Computed values

We ran PBEsol on Ti<sub>2</sub>GaAl intermetallic (Cmmm) and found that its distance from gallium to the furthest atom in its first coordination sphere is 2.802 Å.

We ran PBE on GaAl2N3 (Cm) (+1.2% biaxial strain in the (001) plane) and found that its distance from gallium to the furthest atom in its first coordination sphere is 1.992 Å and its (001) out-of-plane strain is -0.830 %.

When InGaAsSb (Pmm2) (-1.2% equibiaxial strain in (001)) is calculated with PBE, the distance from gallium to the furthest atom in its first coordination sphere is 2.668 Å and the (001) out-of-plane strain is 1.112 %.

We ran PBE on GaAl<sub>2</sub>P<sub>2</sub>As (Cm) (+2% equibiaxial strain in (001)) and found that its distance from gallium to the furthest atom in its first coordination sphere is 2.495 Å and its (001) out-of-plane strain is -0.816 %.